DFT results

With r²SCAN, we obtain for TbScGe (I4/mmm) (remark: 4f moments left out) a max. atomic moment of 0.26 Bohr magnetons, a net magnetization of 0.15 T, a modulus of the electron spin polarization P(EF) of 48 % and a ferromagnetic stabilization energy relative to the lowest competing magnetic order of 13 meV per magnetic atom.
Calculations on Pb2MnTeO6 (C2/m) with r²SCAN+U yield a max. atomic moment of 4.21 Bohr magnetons, a net magnetization of 0.00 T and a ferromagnetic stabilization energy relative to the lowest competing magnetic order of -27 meV per magnetic atom.
With r²SCAN, we obtain for B2 ZrCo a max. atomic moment of 1.50 Bohr magnetons, a net magnetization of 0.35 T, a modulus of the electron spin polarization P(EF) of 56 % and a ferromagnetic stabilization energy relative to the lowest competing magnetic order of 16 meV per magnetic atom.
Calculations on HfMn2 (P63/mmc) with r²SCAN yield a max. atomic moment of 3.13 Bohr magnetons, a net magnetization of 0.00 T, a modulus of the electron spin polarization P(EF) of 0.00 % and a ferromagnetic stabilization energy relative to the lowest competing magnetic order of -143 meV per magnetic atom.
With r²SCAN+U, we obtain for zircon-type DyCrO4 (remark: 4f moments left out) a max. atomic moment of 0.80 Bohr magnetons, a net magnetization of 0.15 T and a ferromagnetic stabilization energy relative to the lowest competing magnetic order of 5 meV per magnetic atom. In the lab, DyCrO4 (scheelite, I41/a) shows an ordered moment of 9.67 μB (for Dy, 1.2 K, neutron powder diffraction).
Calculations on Co2TiSi (Fm-3m) with r²SCAN yield a max. atomic moment of 1.17 Bohr magnetons, a net magnetization of 0.50 T, a modulus of the electron spin polarization P(EF) of 100 % and a ferromagnetic stabilization energy relative to the lowest competing magnetic order of 144 meV per magnetic atom. Experiment gives it a saturation moment per atom of 0.49 μB (L2_1).
Calculations on ScMnSi (P-62m) with r²SCAN yield a max. atomic moment of 3.38 Bohr magnetons, a net magnetization of 0.00 T, a modulus of the electron spin polarization P(EF) of 0.00 % and a ferromagnetic stabilization energy relative to the lowest competing magnetic order of -71 meV per magnetic atom.
With r²SCAN, we obtain for LiMnHfSe4 (Imma) a max. atomic moment of 3.87 Bohr magnetons, a net magnetization of 0.00 T and a ferromagnetic stabilization energy relative to the lowest competing magnetic order of -10 meV per magnetic atom.
Calculations on Ba4Pd (P2/m) with r²SCAN (remark: the magnetic order is undecided) yield a max. atomic moment of 0.02 Bohr magnetons, a net magnetization of 0.02 T and a modulus of the electron spin polarization P(EF) of 2 %.
Calculations on C11b FeAl2 with r²SCAN yield a max. atomic moment of 0.90 Bohr magnetons, a net magnetization of 0.00 T, a modulus of the electron spin polarization P(EF) of 0.00 % and a ferromagnetic stabilization energy relative to the lowest competing magnetic order of -18 meV per magnetic atom.
With r²SCAN+rVV10, we obtain for CsGdHgTe3 (Cmcm) a max. atomic moment of 7.02 Bohr magnetons, a net magnetization of 0.00 T and a ferromagnetic stabilization energy relative to the lowest competing magnetic order of -1 meV per magnetic atom.
Calculations on NpCo2Ge2 (I4/mmm) with r²SCAN yield a max. atomic moment of 3.63 Bohr magnetons, a net magnetization of 0.00 T, a modulus of the electron spin polarization P(EF) of 0.00 % and a ferromagnetic stabilization energy relative to the lowest competing magnetic order of -87 meV per magnetic atom.